We ran r²SCAN molecular dynamics on one impact of a neutral 25 eV Ar atom on Si(111) surface with every top-layer atom capped by a single Cl (incident along the normal, aimed at a point 0.1 Å from the highest Si atom, on a line that passes 0.10 Å from Cl 2.1 Å above the top and 0.10 Å from Si at the top, slab at 0 K, depths below the host's highest atom, negative above it) (remark: one trajectory, not a mean) and found that its gain in potential energy (at 68.8 fs) is 8.40 eV, its gain in potential energy (at 97.2 fs) is 14.30 eV, its gain in potential energy (at 128.1 fs) is 13.51 eV, its gain in potential energy (at 170.1 fs) is 11.53 eV and its gain in potential energy (at 506.1 fs) is 8.47 eV.

When one impact of a neutral 50 eV Ar atom on reconstructed adsorbate-free β-Si3N4(0001) (incident at 75° from the normal, on a line that passes 1.55 Å from N 0.5 Å below the top and 1.64 Å from Si 0.9 Å below the top, slab at 0 K, depths below the host's highest atom, negative above it) is calculated with r²SCAN molecular dynamics (remark: one trajectory, not a mean), the gain in potential energy (at 25.9 fs) is -0.02 eV, the gain in potential energy (at 30.1 fs) is -0.02 eV, the gain in potential energy (at 52 fs) is 5.07 eV, the gain in potential energy (at 74 fs) is 6.20 eV, the gain in potential energy (at 97.4 fs) is 5.61 eV and the gain in potential energy (at 125.3 fs) is 3.94 eV.

We ran r²SCAN molecular dynamics on the recoil ejection of SiCl2 from the surface of α-quartz SiO2(0001) bearing 9.7 geminal silanols/nm² in which 6.3 OH/nm² were exchanged for Cl (kick along the outward normal to the group SiCl2 as a whole, which has 2 Si-O bonds to the surface and whose Si lies 3.86 Å below the highest atom, 1.44 nm² cell at 0 K, one trajectory after a recoil of 27.9 eV) and found that its gain in potential energy (at 7.34 fs) is 2.41 eV, its gain in potential energy (at 14.81 fs) is 5.35 eV, its gain in potential energy (at 22.57 fs) is 7.90 eV, its gain in potential energy (at 32.3 fs) is 10.70 eV, its gain in potential energy (at 44.27 fs) is 13.29 eV and its gain in potential energy (at 54.77 fs) is 14.46 eV.

We ran r²SCAN molecular dynamics on the recoil ejection of HfCl from the surface of hydroxylated monoclinic HfO2(001), with 7.6 bridging OH per nm², then modified (OH replaced by Cl: 0.9 per nm²) (kick along the outward normal to the group HfCl as a whole with ligands that it shared with its neighbours, which has 5 Hf-O and 1 Cl-Hf bonds to the surface and whose Hf lies 1.80 Å below the highest atom, 1.06 nm² cell at 0 K, one trajectory after a recoil of 18.21 eV) (remark: may be off, as the trajectory didn't conserve energy well) and found that its gain in potential energy (at 140.8 fs) is 12.26 eV, its gain in potential energy (at 172.3 fs) is 11.32 eV, its gain in potential energy (at 205.3 fs) is 11.12 eV, its gain in potential energy (at 242.83 fs) is 11.74 eV, its gain in potential energy (at 283.3 fs) is 11.51 eV and its gain in potential energy (at 322.3 fs) is 11.70 eV.

When the recoil ejection of Ga from the surface of rearranged form of amorphous InGaZnO4 with OH (kick along the outward normal to the Ga atom, which has 4 Ga-O bonds to the surface and lies 1.74 Å below the highest atom, 1.16 nm² cell at 0 K, one trajectory after a recoil of 16.41 eV) is calculated with r²SCAN molecular dynamics (remark: a learned potential made the glass), the gain in potential energy (at 70.52 fs) is 9.67 eV, the gain in potential energy (at 87.02 fs) is 11.07 eV, the gain in potential energy (at 105.02 fs) is 12.21 eV, the gain in potential energy (at 124.52 fs) is 12.65 eV and the gain in potential energy (at 148.52 fs) is 12.85 eV.

We ran r²SCAN molecular dynamics on the recoil ejection of AlF from the surface of initially bare Al(110), then modified (added F: 13.3 per nm²) (kick along the outward normal to the group AlF as a whole with ligands that it shared with its neighbours, which has 1 Al-Al, 5 Al-F and 1 F-Al bonds to the surface and whose Al lies 2.37 Å below the highest atom, 0.90 nm² cell at 0 K, one trajectory after a recoil of 12.36 eV) and found that its gain in potential energy (at 103 fs) is 7.63 eV and its gain in potential energy (at 129.15 fs) is 8.21 eV.